At the LDA level, the (010) surface plane of Ni<sub>3</sub>B (nickel boride) [Pnma] (non-spin-polarized) shows a work function of 4.70 eV. According to r2SCAN, the (100) surface of Nb2CuSi2 [P4/mbm] has a work function of 4.34 eV.